Formula	Symmetry	Theory	Remark	Result
monoclinic MoO₂	-	optB88-vdW//rev-vdW-DF2	not checked against measurements	harmonic free energy of formation at 200 °C (from solid Mo and O2 gas at 1 bar) -1.870 eV/atom; harmonic free energy of formation at 300 °C (from solid Mo and O2 gas at 1 bar) -1.806 eV/atom; harmonic free energy of formation at 400 °C (from solid Mo and O2 gas at 1 bar) -1.744 eV/atom
Al₃Mo	C2/m	r2SCAN+rVV10//rev-vdW-DF2	not checked against measurements	harmonic free energy of formation at 200 °C -0.319 eV/atom; harmonic free energy of formation at 300 °C -0.313 eV/atom; harmonic free energy of formation at 400 °C -0.307 eV/atom
Hf2Al	I4/mcm	RPBE//rev-vdW-DF2	not checked against measurements	harmonic free energy of formation at 200 °C -0.257 eV/atom; harmonic free energy of formation at 300 °C -0.254 eV/atom; harmonic free energy of formation at 400 °C -0.251 eV/atom
F₅Rh	P2₁/c	optB88-vdW//rev-vdW-DF2	not checked against measurements; open d shells are described poorly without a U	harmonic free energy of formation at 200 °C (from solid Rh and F2 gas at 1 bar) -1.151 eV/atom; harmonic free energy of formation at 300 °C (from solid Rh and F2 gas at 1 bar) -1.087 eV/atom; harmonic free energy of formation at 400 °C (from solid Rh and F2 gas at 1 bar) -1.024 eV/atom
I₄Pt	Pbca	optB88-vdW//rev-vdW-DF2	not checked against measurements	harmonic free energy of formation at 200 °C (from solid Pt and I2 gas at 1 bar) -0.177 eV/atom; harmonic free energy of formation at 300 °C (from solid Pt and I2 gas at 1 bar) -0.114 eV/atom; harmonic free energy of formation at 400 °C (from solid Pt and I2 gas at 1 bar) -0.052 eV/atom
I₂Mo	Cmce	RPBE//rev-vdW-DF2	not checked against measurements	harmonic free energy of formation at 200 °C (from solid Mo and I2 gas at 1 bar) -0.107 eV/atom; harmonic free energy of formation at 300 °C (from solid Mo and I2 gas at 1 bar) -0.052 eV/atom; harmonic free energy of formation at 400 °C (from solid Mo and I2 gas at 1 bar) 0.002 eV/atom
B3 AlP	-	r2SCAN+rVV10//rev-vdW-DF2	not checked against measurements; has imaginary modes	harmonic free energy of formation at 200 °C (from solid Al and black phosphorus) -0.710 eV/atom; harmonic free energy of formation at 300 °C (from solid Al and black phosphorus) -0.705 eV/atom; harmonic free energy of formation at 400 °C (from solid Al and black phosphorus) -0.700 eV/atom
IrP₂	P2₁/c	r2SCAN+rVV10//rev-vdW-DF2	not checked against measurements	harmonic free energy of formation at 200 °C (from solid Ir and black phosphorus) -0.789 eV/atom; harmonic free energy of formation at 300 °C (from solid Ir and black phosphorus) -0.782 eV/atom; harmonic free energy of formation at 400 °C (from solid Ir and black phosphorus) -0.774 eV/atom
beta-N₄Si₃	-	r2SCAN+rVV10//rev-vdW-DF2	not checked against measurements; has imaginary modes	harmonic free energy of formation at 200 °C (from solid Si and N2 gas at 1 bar) -1.048 eV/atom; harmonic free energy of formation at 300 °C (from solid Si and N2 gas at 1 bar) -0.992 eV/atom; harmonic free energy of formation at 400 °C (from solid Si and N2 gas at 1 bar) -0.936 eV/atom
Ir₃Si₅	P2₁/c	r2SCAN+rVV10//rev-vdW-DF2	not checked against measurements	harmonic free energy of formation at 200 °C -0.651 eV/atom; harmonic free energy of formation at 300 °C -0.649 eV/atom; harmonic free energy of formation at 400 °C -0.647 eV/atom
fcc HRh	-	RPBE//rev-vdW-DF2	not checked against measurements	harmonic free energy of formation at 200 °C (from solid Rh and H2 gas at 1 bar) 0.201 eV/atom; harmonic free energy of formation at 300 °C (from solid Rh and H2 gas at 1 bar) 0.224 eV/atom; harmonic free energy of formation at 400 °C (from solid Rh and H2 gas at 1 bar) 0.246 eV/atom
F₄MoO	P2₁/c	optB88-vdW//rev-vdW-DF2	not checked against measurements; has imaginary modes	harmonic free energy of formation at 200 °C (from solid Mo and O2 gas at 1 bar and F2 gas at 1 bar) -2.268 eV/atom; harmonic free energy of formation at 300 °C (from solid Mo and O2 gas at 1 bar and F2 gas at 1 bar) -2.205 eV/atom; harmonic free energy of formation at 400 °C (from solid Mo and O2 gas at 1 bar and F2 gas at 1 bar) -2.143 eV/atom
Cl₄V	P2₁/c	r2SCAN+rVV10//rev-vdW-DF2	not checked against measurements; open d shells are described poorly without a U	harmonic free energy of formation at 200 °C (from solid V and Cl2 gas at 1 bar) -1.174 eV/atom; harmonic free energy of formation at 300 °C (from solid V and Cl2 gas at 1 bar) -1.121 eV/atom; harmonic free energy of formation at 400 °C (from solid V and Cl2 gas at 1 bar) -1.067 eV/atom
Sc₅Si₃	P6₃/mcm	RPBE//rev-vdW-DF2	not checked against measurements	harmonic free energy of formation at 200 °C -0.745 eV/atom; harmonic free energy of formation at 300 °C -0.744 eV/atom; harmonic free energy of formation at 400 °C -0.742 eV/atom
CuP10	P-1	RPBE//rev-vdW-DF2	not checked against measurements	harmonic free energy of formation at 200 °C (from solid Cu and black phosphorus) -0.090 eV/atom; harmonic free energy of formation at 300 °C (from solid Cu and black phosphorus) -0.089 eV/atom; harmonic free energy of formation at 400 °C (from solid Cu and black phosphorus) -0.089 eV/atom
orthorhombic IrSi	-	r2SCAN+rVV10//rev-vdW-DF2	not checked against measurements; has imaginary modes	harmonic free energy of formation at 200 °C -0.732 eV/atom; harmonic free energy of formation at 300 °C -0.734 eV/atom; harmonic free energy of formation at 400 °C -0.736 eV/atom
B20 CoSi	-	optB88-vdW//rev-vdW-DF2	not checked against measurements	harmonic free energy of formation at 200 °C -0.467 eV/atom; harmonic free energy of formation at 300 °C -0.465 eV/atom; harmonic free energy of formation at 400 °C -0.463 eV/atom
Al₃Ir	P6₃/mmc	rev-vdW-DF2	not checked against measurements	harmonic free energy of formation at 200 °C -0.635 eV/atom; harmonic free energy of formation at 300 °C -0.632 eV/atom; harmonic free energy of formation at 400 °C -0.629 eV/atom
alpha-Co₂Si	-	rev-vdW-DF2	not checked against measurements; a lower electronic state may exist	harmonic free energy of formation at 200 °C -0.430 eV/atom; harmonic free energy of formation at 300 °C -0.429 eV/atom; harmonic free energy of formation at 400 °C -0.427 eV/atom
F₃V	R-3c	RPBE//rev-vdW-DF2	not checked against measurements; open d shells are described poorly without a U	harmonic free energy of formation at 200 °C (from solid V and F2 gas at 1 bar) -2.463 eV/atom; harmonic free energy of formation at 300 °C (from solid V and F2 gas at 1 bar) -2.401 eV/atom; harmonic free energy of formation at 400 °C (from solid V and F2 gas at 1 bar) -2.340 eV/atom
hexagonal Si₂Ta	-	optB88-vdW//rev-vdW-DF2	not checked against measurements	harmonic free energy of formation at 200 °C -0.319 eV/atom; harmonic free energy of formation at 300 °C -0.316 eV/atom; harmonic free energy of formation at 400 °C -0.313 eV/atom
beta-brass (CuZn)	Pm-3m	r2SCAN+rVV10//rev-vdW-DF2	not checked against measurements; has imaginary modes	harmonic free energy of formation at 200 °C -0.116 eV/atom; harmonic free energy of formation at 300 °C -0.116 eV/atom; harmonic free energy of formation at 400 °C -0.117 eV/atom
P₄Zn	P4₁2₁2	r2SCAN+rVV10//rev-vdW-DF2	not checked against measurements	harmonic free energy of formation at 200 °C (from solid Zn and black phosphorus) -0.156 eV/atom; harmonic free energy of formation at 300 °C (from solid Zn and black phosphorus) -0.157 eV/atom; harmonic free energy of formation at 400 °C (from solid Zn and black phosphorus) -0.157 eV/atom
P₂Pt₅	C2/c	optB88-vdW//rev-vdW-DF2	not checked against measurements	harmonic free energy of formation at 200 °C (from solid Pt and black phosphorus) -0.357 eV/atom; harmonic free energy of formation at 300 °C (from solid Pt and black phosphorus) -0.356 eV/atom; harmonic free energy of formation at 400 °C (from solid Pt and black phosphorus) -0.355 eV/atom
PTi₂	P-62m	RPBE//rev-vdW-DF2	not checked against measurements	harmonic free energy of formation at 200 °C (from solid Ti and black phosphorus) -1.028 eV/atom; harmonic free energy of formation at 300 °C (from solid Ti and black phosphorus) -1.024 eV/atom; harmonic free energy of formation at 400 °C (from solid Ti and black phosphorus) -1.019 eV/atom
tetragonal Mo₅Si₃	I4/mcm	optB88-vdW//rev-vdW-DF2	not checked against measurements	harmonic free energy of formation at 200 °C -0.302 eV/atom; harmonic free energy of formation at 300 °C -0.302 eV/atom; harmonic free energy of formation at 400 °C -0.302 eV/atom